DFT results

SbAsS3 in Pnma / a photodiode's simulation (drift-diffusion, with HSE06's gap and AMSET on r2SCAN's bands) / photodiode bandwidth: 2.01 GHz / bandwidth-efficiency product: 2.01 GHz / saturation current density: 417.5 A/cm² / quantum efficiency at 670 nm: 100 %
TiV2O4 in Cmmm, temperature: 300 / r2SCAN+U / share of the heat-carrying phonons' scattering that is by four-phonon collisions at 300 K by the Boltzmann equation in r2SCAN+U: 12.6 % / free path beyond which half of the heat is carried at 300 K by the Boltzmann equation in r2SCAN+U: 20.7 nm
Sr-Pt-Cu compound Sr$_{4}$PtCu$_{3}$ in No. 25 / DFT-r2SCAN / volume: 27.8 Å³/atom
Na6Ag7 in R-3m / optB88-vdW / formation energy: -0.10 eV/atom
lead oxide (PbO) in No. 63 / HSE06, on the structure from r2SCAN+rVV10 / electronic permittivity in HSE06: 6.31
magnesium cadmium telluride (MgCd$_{2}$Te$_{3}$) in No. 9 / HSEsol / calculated band gap: 2.07 eV
BNTi$_{2}$ in No. 63 / DFT-r2SCAN / phonon-limited resistivity at 300 K along the best direction in r2SCAN, with any correction for spin-orbit coupling: 23.56 μΩ cm
calcium vanadium oxide (CaVO$_{2}$) in No. 166 / r2SCAN+U / magnetisation with spins free to turn: 0.00 T / lead of the lowest order, collinear or not, over parallel spins: 136 meV per magnetic atom